DFT results

PBEsol run on Ni5 cluster adsorbed on monolayer WSe2, lowest form found, unreacted with the surface (remark: the same calculation in r2SCAN+rVV10 missed its lab check; rests on an intact structure that is metastable against reacting with the surface) finished: binding energy per atom against isolated adatoms (positive if bound) = 0.12 eV, energy to detach one atom as an isolated adatom = 0.16 eV, energy per atom relative to the bulk metal = 1.95 eV, binding energy per atom against free atoms (positive if bound) = 3.51 eV, energy to split into adsorbed clusters of 3 and 2 atoms = 0.39 eV
HSE06+D3(BJ)//r2SCAN+rVV10 run on Ru4 cluster adsorbed on monolayer WS2, lowest form found, unreacted with the surface (remark: the same calculation in r2SCAN+rVV10 missed its lab check) finished: binding energy per atom against isolated adatoms (positive if bound) = 0.79 eV, binding energy per atom against free atoms (positive if bound) = 3.24 eV